monoclinic Mo3CrN4 (C2/m) (at 10 GPa) was studied in LDA, where its net moment equals 0.00 μB/atom. Li2AgVF6 (P21/c) was studied in PBE+U, where its net moment equals 0.20 μB/atom.